Crystal; Symmetry; System; Functional; Remark; Result
Mo; Im-3m; ordered alloy with Pd on 1 of 16 Mo sites, neutral Mo15Pd cell of symmetry Pm-3m, in tension along [100], other stresses relaxed; DFT (r2SCAN); -; "stored elastic energy at 12.5% elongation 177.4 meV atom⁻¹; stored elastic energy at 15% elongation 228.2 meV atom⁻¹"
Co; Fm-3m; Ti_Co + C_i defect complex, supercell of 108 sites, pair distance 3.92 Å, 1 shared host neighbour, C with 6 neighbouring Co; DFT (r2SCAN); -; "Ti site moment, m(Ti) 0.71 μ_B; C site moment, m(C) 0.15 μ_B"
gas-phase ion-pair formation e⁻ + Cu(acac)(C2Me2) → Cu(C2Me2)⁺ + acac⁻ + e⁻; -; C2Me2: 2-butyne, acac: acetylacetonato; PBE0-D3(BJ)//ωB97X-D3(BJ); not checked against measurements; thermochemical reaction threshold ΔE(0 K) 7.50 eV
w-AlN; -; platinum substituting for aluminum (Pt_Al), charge 0, spin 3/2, about C3v symmetry, nucleus: Al with 4 N at 1.87 to 1.89 Å, 3.1 Å from the atom with the most spin, mean of 3 alike; hybrid DFT (HSE06); -; "quadrupole coupling constant CQ(²⁷Al) 2.62 MHz; electric field gradient asymmetry parameter 0.72; spin-up minus spin-down electron count in the atom's Voronoi cell 0.008 electrons; p contribution to the site's PAW-sphere spin magnetisation 0.001 electrons; integrated d spin density inside the atomic PAW sphere 0.003 electrons"
clean (100) facet of TiC; -; ordered monolayer of the thiol C10H5F17S (R-SH → RS* + ½ H2, R = 1H,1H,2H,2H-perfluorodecyl), 3.57 molecules/nm², 2 per cell; rev-vdW-DF2; this kind of calculation missed its lab check; ML thickness (top atom of uncoated substrate to top atom of film, leaving out H) 14.6 Å
bare a-Al2O3; -; "surface Al atom (bonded to 3 O, and to Cl of the adsorbate; 0.3 Å below the adsorbate-free surface's top heavy atom) beside intact adsorbed SiH2Cl2, surface coverage 0.90 nm⁻²"; PBEsol ΔSCF on r²SCAN+rVV10 geometries; "its lab check passed, but had no case like this; one small patch, and a learned potential made the glass; at best metastable, as a reacted form is lower"; EB(Al 2p3/2) − EB(substrate Al 2p3/2) -0.27 eV
bare Ni(111); -; "surface Ni atom (bonded to 9 Ni, and to O of the adsorbate; 0.1 Å above the adsorbate-free surface's top heavy atom; one of 2 alike) beside the adsorbed product of the step MoO2Cl2 → MoO2Cl* + Cl*, coverage 1.20 per nm²"; PBEsol ΔSCF on r²SCAN+rVV10 geometries; "its lab check passed, but had no case like this; the product may have lower forms; about the mean of a spin-split line"; EB(Ni 2p3/2) − EB(substrate Ni 2p3/2) -0.06 eV
amorphous In-Ga-Zn-O (In:Ga:Zn = 1:4:1); -; "O atom (neighbours Ga at 1.80 Å (which has 3 O), Ga at 1.95 Å (5 O), Zn at 1.95 Å (4 O); 2.7 Å from the defect) at an O vacancy (charge +2; the missing O was bonded to 1 In, 1 Ga and 1 Zn; nearest metals Ga at 2.4 Å, Zn at 2.6 Å, In at 2.6 Å, Ga at 2.8 Å and Ga at 2.9 Å)"; r²SCAN with half a core hole; "such values missed their lab check; a learned potential made the glass"; "O K-edge absorption onset shift relative to the same atom without the defect -1.10 eV; O K-edge XAS spectral centroid relative to that of the same atom in the absence of the defect -0.22 eV"